Simulation summary

1. YPdIn2 (Cmcm): r²SCAN field gradient Vzz (In) 7.81 ×10²¹ V/m², field gradient's asymmetry (In) 0.06, quadrupole coupling size (In) 146 MHz, highest NQR line (In) 24.3 MHz
2. Co5NiZr6 (Immm): r²SCAN mean Bader charge (Zr) 1.34 e, mean Bader charge (Co) -1.34 e, mean Bader charge (Ni) -1.38 e
3. CoGa3Y (Pm-3m): r²SCAN unscreened plasma energy of free electrons 2.67 eV, lowest plasmon 14.96 eV, sunlight absorbed by an opaque piece 43 %, daylight through a 10 nm film 16 %, mean interband ε2 from 800 to 2500 nm 38
4. CuHfIrMg (F-43m): r²SCAN interband ε2 (3 eV) 14, interband ε2 (5 eV) 11
5. BiCoO6Sr2 (I4/m): r2SCAN+U sizes of spin moments (with spin-orbit coupling, Co) 2.93 μB
6. Br6CsErPb (P312): r2SCAN+rVV10 shifted to the HSE06 gap refractive index at 589 nm (across c) 1.90, refractive index at 589 nm (along c) 1.85
7. Bi2Mg6Ni (P-62m): r²SCAN width of hyperbolic range 0.70 eV, mean interband ε2 from 800 to 2500 nm 13
8. Ca6HNSi2 (P21/c): HSE06 calculated band gap 1.4 eV
9. CsTl2SrCl5 (Immm): r2SCAN with spin–orbit coupling r2SCAN gap with the coupling 4.14 eV
10. In3Y2Zn (Pmm2): r²SCAN formation energy -0.5 eV/atom
11. Cl5LiNp (C2/c): r2SCAN+U magnetisation 0.16 T
12. Na2Ni(SO4)2·4H2O (P21/c): r2SCAN+U elastic constant (C44) 23.1 GPa, elastic constant (C55) 21.5 GPa, elastic constant (C66) 31.5 GPa, elastic constant (C15) -2.4 GPa, elastic constant (C25) -2.0 GPa, elastic constant (C35) 1.7 GPa
13. Mn2O7Rh2 (Fd-3m): r2SCAN+U colour CIELAB (L*) 53, colour CIELAB (a*) 21, colour CIELAB (b*) 19, colour CIELAB (C*) 28
14. BaCrIO6 (P312): r²SCAN hole mass (in the ab plane) 10 m_e
15. MnN5Sr6 (P63/mcm): HSE06 calculated band gap 1.9 eV
16. CaIn15Mg4 (P4/mmm): r²SCAN field gradient Vzz (Ca) 0.47 ×10²¹ V/m², field gradient's asymmetry (Ca) 0.00, quadrupole coupling size (Ca) 0.461 MHz, highest NQR line (Ca) 0.099 MHz
17. Y5GaSe5 (C2/m): r2SCAN+rVV10 interband ε2 (3 eV) 6.1, interband ε2 (5 eV) 6.2
18. As2Rh3Sr2 (C2/m): r²SCAN absorption of a small sphere in water (400 to 700 nm) 19 μm²/μm³, absorption of a small sphere in water (700 to 1350 nm) 5.9 μm²/μm³
19. Ca15Ir4NiO24 (C2): r2SCAN+U site moments (Ni) -1.66 μB
20. Pd2RhTe6 (C2/m): r2SCAN+rVV10 interband ε2 (0.5 eV) 30, interband ε2 (0.75 eV) 23, interband ε2 (1 eV) 27, interband ε2 (1.25 eV) 29, interband ε2 (1.5 eV) 27, interband ε2 (2 eV) 20
21. O5Se2 (P21/c): r2SCAN+rVV10 shifted to the HSE06 gap refractive index at long wavelengths 1.89, electronic permittivity 3.59, refractive index at 589 nm 1.94, birefringence at long wavelengths 0.159, birefringence at 589 nm 0.180, Abbe number 25
22. Se2V (R3m): HSE06 calculated least direct gap 0.89 eV
23. O6PoRb2Tl2 (C2/m): r2SCAN shifted to the HSE06 gap refractive index at long wavelengths 2.11, electronic permittivity 4.46, refractive index at 589 nm 2.24, birefringence at long wavelengths 0.239, birefringence at 589 nm 0.312, Abbe number 8.8
24. Br6Li3Lu (C2): r2SCAN+rVV10 electrons per atom (filled shells, Lu 5d) 1.8, electrons per atom (filled shells, Lu 4f) 14, band centre from the valence band top (filled shells, Lu 4f) -3.34 eV, electrons per atom (filled shells, Br 4p) 5.5, band centre from the valence band top (filled shells, Br 4p) -1.38 eV
25. BaNb2O7Tl2 (C2/m): r2SCAN+rVV10 hole mass (at 5° from a) 0.92 m_e, hole mass (along b) 1.2 m_e, hole mass (at 5° from the normal to the ab plane) 1.4 m_e
26. CuO (P42/mmc): r²SCAN largest spin moment within a sphere 0.58 μB, best other order less best altermagnet -16 meV per magnetic atom; vs experiment: CuO (C2/c): ordered moment = 0.65 μB (for Cu)
27. CaCu2Zn10 (Fmmm): r²SCAN absorption of a small sphere in water (400 to 700 nm) 12 μm²/μm³, absorption of a small sphere in water (700 to 1350 nm) 2.8 μm²/μm³
28. BiSn3S6 (P21/m): r2SCAN+rVV10 resistivity times mean free path along worst axis 250 ×10⁻¹⁶ Ω m²
29. CuMgSn (P63mc): r²SCAN reflectance (450 nm) 61 %, reflectance (550 nm) 46 %, reflectance (633 nm) 46 %, reflectance (650 nm) 44 %
30. Ca2NiRhZn (Imm2): r²SCAN absorption of a small sphere in water (400 to 700 nm) 18 μm²/μm³, absorption of a small sphere in water (700 to 1350 nm) 6.7 μm²/μm³
31. Ba2Cu5F14 (C2/c): r²SCAN net magnetic moment 0.0 μB/atom
32. Ba3Pd3Zn2 (Cmcm): r²SCAN absorption of a small sphere in water (400 to 700 nm) 22 μm²/μm³, absorption of a small sphere in water (700 to 1350 nm) 6.7 μm²/μm³